Simulation summary

rev-vdW-DF2 run on α-cristobalite SiO2(101) with 4.9 single silanols per nm², band of the antisymmetric Hf-Cl stretch of Cl bonded to Hf (one mode per cell) at the reacting site before the step O-HfCl3* + NH3 → O-HfCl2(NH2)* + HCl (earlier: HfCl4 binds at O-H and loses Cl as HCl), 1.6 nm² cell (remark: such values missed their lab check in r2SCAN+rVV10; less sure, as it couples to atoms that were held) finished: harmonic frequency = 348 cm^-1
PBEsol run on Si(111) slab with a single F atom adsorbed on every top-layer atom, band of the Si-F stretch of F bonded to Si (one mode per cell), lateral cell size 1.2 nm² (remark: an idealized termination) finished: harmonic frequency = 878 cm^-1